Calculated properties

crystal; case; functional; remark; axial hyperfine parameter b of ⁹¹Zr (defined by A∥ = a + 2b) [MHz]
m-ZrO₂; point defect Ag_Zr, charge -2, spin 1/2, about C1 symmetry, nucleus: Zr with 7 O at 1.99 to 2.28 Å, 3.71 Å from the atom with the most spin; DD-PBE0 on HSE06 geometries; "hardly checked against measurements for such a metal; the isotropic part lacks core polarization"; -1.31